Calculated properties

Within r2SCAN+rVV10 with HSE06 band edges, a film of TiIr3(110) [Pm-3m] on SnO2(100) [P42/mnm], fit 2 (remark: this method failed a lab check: a barrier's change between two metals on one substrate) is found to have an n-type Schottky barrier of -0.314 eV and a p-type Schottky barrier of 3.17 eV.
the FeF2(101) [P42/mnm]/CaAl4O7(100) [C2/c] interface was studied in r2SCAN+rVV10, where its interfacial work of separation equals 1.31 J m⁻², its minimum atom–atom distance between film and substrate equals 1.81 angstrom and its interfacial dipole shift equals 1.36 eV.
the BaSb2O6(11-20) [P-31m]/Ba2ZrO4(001) [I4/mmm] interface was studied in r2SCAN+rVV10, where its interfacial work of separation equals 1.04 J m⁻², its minimum atom–atom distance between film and substrate equals 1.96 angstrom and its interfacial dipole shift equals 2.42 eV.
Within HSE06 with r2SCAN's spin-orbit shift, 1L-In2Se3-up/1L-GaS is found to have a theoretical band gap of GaS of 3.30 eV and a theoretical band gap of In2Se3-up of 1.50 eV.
the PtSi(100) [Pnma]/MgO(100) [Fm-3m] interface, fit 2 was studied in r2SCAN+rVV10, where its minimum atom–atom distance between film and substrate equals 1.76 angstrom and its interfacial dipole shift equals 2.39 eV.
MgIn2SnN4(100) surface (space group #31) was studied in DFT (r2SCAN), where its surface energy σ equals 1.6 J m⁻².
bilayer Al2Si2O5(OH)4 (space group 1) was studied in r2SCAN+rVV10, where its van der Waals gap (nucleus to nucleus) equals 1.69 angstrom.
Within r2SCAN+rVV10 with HSE06 band edges, the SrMg2As2(10-11) [P-3m1]/GaN(110) [F-43m] heterojunction is found to have a barrier height for holes going from SrMg2As2 to GaN of 1.38 eV and a barrier height for electrons going from GaN to SrMg2As2 of 0.232 eV.